We ran DFT (r2SCAN) on AgTi4S8 (F-43m) and found that its reflectivity for light of wavelength 450 nm is 30 %, its reflectivity for light of wavelength 550 nm is 32 %, its reflectivity for light of wavelength 633 nm is 37 % and its reflectivity for light of wavelength 650 nm is 37 %.